DFT results

MACE-MPA-0 (machine-learned potential) gives a 2D slab of NbWSe4 (space group No. 59) (1L nanosheet) (remark: doubtful: it includes the strain energy of another functional's geometry) a formation energy of -0.73 eV/atom.

PET-MAD-S 1.6 (machine-learned potential) predicts that ordered Sn0.125Si0.375Ge0.5 (space group No. 215) has a formation energy of 0.05 eV/atom.

LDA predicts that a 2D slab of ordered WS0.5Se1.5 (space group No. 12) (1L nanosheet) (remark: doubtful: it includes the strain energy of another functional's geometry) has a formation energy of -0.67 eV/atom.

LDA gives ordered InP0.4Sb0.6 (space group No. 44) (remark: doubtful: it includes the strain energy of another functional's geometry) a formation energy of -0.12 eV/atom.

WC gives ordered Ta0.25Nb0.75S2 (space group No. 65) (remark: doubtful: it includes the strain energy of another functional's geometry) a formation energy of -1.01 eV/atom.

PBE predicts that Zr6VTe2 (space group No. 189) (remark: doubtful: it includes the strain energy of another functional's geometry) has a formation energy of -0.44 eV/atom.

PET-OMAD-S (machine-learned potential) predicts that Sc3YIn2Al3N9 (space group No. 157) has a formation energy of -1.23 eV/atom.

PBE gives TaVO5 (space group No. 26) a formation energy of -2.50 eV/atom.

RPBE predicts that MgSiO3 (space group No. 12) has a formation energy of -2.56 eV/atom. When MgSiO3 (α1) is measured, the formation enthalpy is -1548.9 kJ/mol, or -3.2107 eV/atom (298 K).

PBEsol gives FeB-type TiSi (space group No. 62) a formation energy of -0.85 eV/atom. Experimentally, TiSi (Pnma) has a formation enthalpy of -39.2 kcal/mol (orthorhombic).

PET-MAD-S 1.6 (machine-learned potential) predicts that B2NP (space group No. 156) has a formation energy of -0.31 eV/atom.

WC gives Cd4Zn2Te3S3 (space group C2) (remark: doubtful: it includes the strain energy of another functional's geometry) a formation energy of -0.49 eV/atom.